Computed values

DFT (PBEsol) gives Mg2HfZn6 in P6/mmm, hexagonal an electron-phonon resistivity at 300 K of 22.2 μΩ-cm.